DFT results

HSE06+D3(BJ) run on Hf3S2Se3Te in P3m1, -2.4% biaxial strain in the (0001) plane, other dimensions held finished: theoretical electronic band gap = 0.0 eV